Simulation summary

According to harmonic transition-state theory on optB88-vdW//rev-vdW-DF2, the cleavage of CHCHCCHCH* into CHCHCCHC* and H* on Al/Cu-terminated η2-CuAl(001) (setting with b shortest and a longest) (remark: the same calculation in rev-vdW-DF2 missed its lab check on barriers) has a log10(k_1/s⁻¹), forward step, T = 200 °C of -5.5, a log10(k_1/s⁻¹), forward step, T = 300 °C of -2.2, a log10(k_1/s⁻¹), forward step, T = 400 °C of 0.2 and a log10 of the backward rate constant in site⁻¹ s⁻¹ at 300 °C and unit coverages of 5.5.

At the harmonic transition-state theory on optB88-vdW//rev-vdW-DF2 level, the decomposition of (CH3)2NNH2* into CH3N(CH2)NH2* and H* over Rh(111) with MeCp preadsorbed at 1.9 × 10¹⁴ cm⁻² (slab area 1.57 × 10⁻¹⁴ cm² per cell) (remark: the same calculation in rev-vdW-DF2 missed its lab check on clean surfaces' barriers; may be too fast, as any rise to the separated fragments isn't counted) shows a log10(k_1/s⁻¹), forward step, T = 200 °C of 5.2, a log10(k_1/s⁻¹), forward step, T = 300 °C of 6.5 and a log10(k_1/s⁻¹), forward step, T = 400 °C of 7.4.

According to harmonic transition-state theory on r2SCAN+rVV10//rev-vdW-DF2, the reaction Ir(EtCp)(chd)* → Ir(EtCp)* + chd* on Ir(111) precovered with 5.0 O per nm² (1.61 nm² cell, chd: 1,3-cyclohexadiene) (remark: the same calculation in rev-vdW-DF2 missed its lab check on clean surfaces' barriers; an adsorbed state may be short-lived; the path may rise further; only an estimate, as no saddle converged; may be too fast, as any rise to the separated fragments isn't counted) has a log10(k_1/s⁻¹), forward step, T = 200 °C of 12.3, a log10(k_1/s⁻¹), forward step, T = 300 °C of 12.2 and a log10(k_1/s⁻¹), forward step, T = 400 °C of 12.1.

At the harmonic transition-state theory on r2SCAN+rVV10//rev-vdW-DF2 level, the transfer of one phosphorus atom from adsorbed MoP(PF3) to the Mo/N-terminated β-Mo2N(001) surface to leave adsorbed Mo(PF3) (remark: the same calculation in rev-vdW-DF2 missed its lab check on barriers; the saddle has no imaginary mode on a rigid slab; the barrier may be too low, as DFT didn't follow the whole path) shows a log10(k_1/s⁻¹), forward step, T = 200 °C of 2.0, a log10(k_1/s⁻¹), forward step, T = 300 °C of 3.9, a log10(k_1/s⁻¹), forward step, T = 400 °C of 5.2 and a log10 of the backward rate constant in site⁻¹ s⁻¹ at 300 °C and unit coverages of 5.3.

At the harmonic transition-state theory on r2SCAN+rVV10//rev-vdW-DF2 level, the reaction Si3H8* + I* → SiH3SiH2SiH2* + HI* on Si-terminated Mo3Si(110) precovered with 5.9 I per nm² (1.35 nm² cell) (remark: the same calculation in rev-vdW-DF2 missed its lab check on clean surfaces' barriers; it may split as it lands; the layer rearranges into a higher form than its reference, and a lower one may exist) shows a log10 of the forward rate coefficient in s⁻¹ per surface site at 200 °C, for unit coverages of the reactants of -10.6, a log10 of the forward rate coefficient in s⁻¹ per surface site at 300 °C, for unit coverages of the reactants of -6.9 and a log10 of the forward rate coefficient in s⁻¹ per surface site at 400 °C, for unit coverages of the reactants of -4.2.

At the harmonic transition-state theory on optB88-vdW//rev-vdW-DF2 level, the reaction Mo((CH3)3CN)2(N(CH3)2)2* → Mo((CH3)3CN)2(N(CH3)2)* + N(CH3)2* on Si-terminated tetragonal MoSi2(112) precovered with 4.8 Cl per nm² (slab area 1.65 × 10⁻¹⁴ cm² per cell) (remark: the same calculation in rev-vdW-DF2 missed its lab check on clean surfaces' barriers; the surface itself rearranges; the layer rearranges into a higher form than its reference, and a lower one may exist; may be too fast, as any rise to the separated fragments isn't counted) shows a log10(k_1/s⁻¹), forward step, T = 200 °C of 0.7, a log10(k_1/s⁻¹), forward step, T = 300 °C of 2.7 and a log10(k_1/s⁻¹), forward step, T = 400 °C of 4.2.

According to harmonic transition-state theory on r2SCAN+rVV10//rev-vdW-DF2, the reaction HfCp2Cl2* + H* → HfCp2Cl* + HCl* on Hf/N-terminated HfN(100) (remark: the same calculation in rev-vdW-DF2 missed its lab check on barriers; only an estimate, as no saddle converged; a reactant or product has no intact minimum) has a log10 of the forward rate coefficient in s⁻¹ per surface site at 200 °C, for unit coverages of the reactants of -13.7, a log10 of the forward rate coefficient in s⁻¹ per surface site at 300 °C, for unit coverages of the reactants of -9.2 and a log10 of the forward rate coefficient in s⁻¹ per surface site at 400 °C, for unit coverages of the reactants of -6.0.

At the harmonic transition-state theory on RPBE//rev-vdW-DF2 level, conversion of adsorbed Mo((CH3)3CN)2(N(CH3)2)2 into Mo(CH3C(CH2)(CH3)N)((CH3)3CN)(N(CH3)2)2 and an H atom, both adsorbed, on molybdenum (110) precovered by 14.3 Al atoms per square nanometre (slab area 1.75 × 10⁻¹⁴ cm² per cell) (remark: may be too fast, as any rise to the separated fragments isn't counted; the reactant is unbound in this method, so this means little) shows a log10(k_1/s⁻¹), forward step, T = 200 °C of -0.1, a log10(k_1/s⁻¹), forward step, T = 300 °C of 2.1 and a log10(k_1/s⁻¹), forward step, T = 400 °C of 3.7.